zirconium(IV) selenide (P4/nmm, no. 129), Sb dopant on a Se site (8-fold site), 1 in every 16 substituted
functional: PBEsol
remark: doubtful: it relaxed to a cell whose proportions differ from the given one's by over 8%
substitution energy: 1.60 eV

kesterite CZGeS, Te dopant on a Cu site (site 2 of 2), 1 in every 8 substituted
functional: vdW-DF2
remark: doubtful: it includes the strain energy of another functional's geometry
substitution energy: 2.89 eV

MgAgAs-type TiPtGe, vanadium dopant on a Ti site, 1 in every 8 substituted
functional: LDA
substitution energy: 1.90 eV

L12 VIr<sub>3</sub>, Li dopant on a vanadium site, 1 in every 8 substituted
functional: SCAN+rVV10
remark: doubtful: it includes the strain energy of another functional's geometry
substitution energy: 1.89 eV

ScZrS (P4/nmm, no. 129), In dopant on a Sc site, 1 in every 8 substituted
functional: LDA
remark: doubtful: it includes the strain energy of another functional's geometry
substitution energy: 2.42 eV

Ag<sub>2</sub>Cu<sub>3</sub> (P4<sub>2</sub>/m, no. 84), Cd dopant on a Cu site (next to 6 Ag and 6 Cu), 1 in every 18 substituted
functional: HSE06
substitution energy: -0.14 eV

Sc3Ni4Ge4 (Immm), As substituting for Ge (9-fold site), 1 in 12
functional: HSE06
substitution energy: -0.85 eV

Ni2AgTe3 (P-3m1), S substituting for Te, 1 in 18
functional: r2SCAN
substitution energy: -0.42 eV

AuSnSb (R3), Pt substituting for Au (site 1 of 3), 1 in 12
functional: r2SCAN-L
remark: doubtful: it includes the strain energy of another functional's geometry
substitution energy: -0.83 eV

In6GaBi (P4/mmm), Sn substituting for In (next to 4 Ga and 8 In), 1 in 24
functional: PBEsol
remark: doubtful: the k-mesh, or the interpolation on it, may be too coarse
substitution energy: 0.24 eV

TlSnBr<sub>3</sub> (Cmcm, no. 63), S dopant on a Br site (4-fold site), 1 in every 18 substituted
functional: LDA
remark: doubtful
substitution energy: 1.50 eV

MnIr<sub>4</sub>Ga<sub>3</sub> (I4/mmm, no. 139), Mg dopant on a Mn site, 1 in every 4 substituted
functional: r2SCAN
substitution energy: -0.27 eV